Computed values

| formula | space group | system | method | remark | surface energy per unit area [J m⁻²] |
|---|---|---|---|---|---|
| BaCaPt2Ga2(11-20) slab | P-3m1 | d_slab = 6.6 Å | r²SCAN+D3(BJ) | - | 1.1 |
| CsTlTeSe2(010) slab | C2/m | d_slab = 8.1 Å | HSE06 | doubtful: it includes the strain energy of another functional's geometry | 0.2 |